{"formula": "ordered AuIn0.5Al1.5", "sg": "P-4m2, tetragonal", "xc": "r2SCAN meta-GGA", "formation enthalpy [eV atom⁻¹]": -0.39}
{"formula": "KSrZr2O6", "sg": "P4/mmm, tetragonal", "xc": "DFT (PBEsol)", "formation enthalpy [eV atom⁻¹]": -2.91}